Simulation summary

When one HF molecule in amorphous SiO2 of low density (at one cell's lowest site, centred 2.49 Å from the nearest atom of the undisturbed glass, closest contact H to O 1.59 Å, at rest) is calculated with r2SCAN+rVV10 (remark: the glass is a bond-switching model), the harmonic vibrational frequency of the guest's highest mode with the glass atoms frozen is 3360 cm-1, the 2nd highest harmonic eigenfrequency of the guest with the glass immobilised is 880 cm-1, the 3rd highest harmonic frequency of the guest (host atoms fixed) is 680 cm-1, the rigid-host harmonic frequency ω of guest mode 4 (in descending order of frequency) is 240 cm-1, the rigid-host harmonic frequency ω of guest mode 5 (in descending order of frequency) is 130 cm-1 and the rigid-host harmonic frequency ω of guest mode 6 (in descending order of frequency) is 100 cm-1. We ran ωB97M-V//ωB97X-D3(BJ) on gaseous Co(CO)2 (name: dicarbonylcobalt) and found that its energy of the relaxed cation relative to the cation at the neutral geometry is -0.31 eV. We ran r2SCAN+rVV10//rev-vdW-DF2 on the reaction of MoI* with H* forming Mo* and HI* on Mo(110) (remark: this method puts whole depositions too far uphill) and found that its reaction energy for separately adsorbed reactants and products is 2.55 eV. When the gas-phase reaction [ZnEtCl]2 → 2 ZnEtCl is calculated with r2SCAN-D4//PBE0-D3(BJ) (remark: not checked against measurements), the dissociation enthalpy (T = 298 K) is 72.0 kJ/mol. When S on the O site (S_O) in InGaZnO4 [P2/m] (with an ordered cation distribution, O site with local environment 1 Ga + 3 In, mean neighbour distance 2.15 Å, net spin moment 1 μB when the charge is +5 and 0 μB when it is +4, in a metastable geometry when it is +4) is calculated with HISS (remark: it has rearranged away from the named sites; one charge is never the lowest (negative U); an unsure charge correction; this method missed its lab check), the E(+4/+5) - E_VBM is 0.76 eV and the E_CBM - E(+4/+5) is 3.28 eV. When Cu at the Σ7 (321)[-111] symmetric tilt grain boundary in fcc Ir (substituting for Ir 0.5 Å from the boundary plane, one solute atom per 0.83 nm²) is calculated with r2SCAN (remark: this method missed its lab check), the energy of the segregated solute minus that of the solute on a substitutional site in bulk Ir is -0.08 eV. When an interstitial O2 molecule in amorphous In-Ga-Zn oxide (In:Ga:Zn = 4:2:3) (at a site beside a void where it rests at charge 0 as a triplet O2 molecule, with O bonded to In at 2.51 Å, In at 2.64 Å, and O bonded to no metal) is calculated with DD-PBE0 (remark: a learned potential made the glass; not checked against measurements, and a related check on crystals missed; one site in one model), the E_CBM - E(−2/0) is 0.83 eV, the E_CBM - E(−1/0) is 1.13 eV and the E_CBM - E(−2/−1) is 0.53 eV. When the reaction NCH2CHN* → CH2CHN* + N* on Al/Ni-terminated NiAl(110) is calculated with harmonic transition-state theory on r2SCAN+rVV10//rev-vdW-DF2 (remark: the same calculation in rev-vdW-DF2 missed its lab check on barriers), the log10 of the forward rate constant in s⁻¹ at 200 °C is -1.4, the log10 of the forward rate constant in s⁻¹ at 300 °C is 1.2, the log10 of the forward rate constant in s⁻¹ at 400 °C is 3.1 and the log10 of the reverse reaction rate per site in s⁻¹ at unit coverages and 300 °C is 1.1.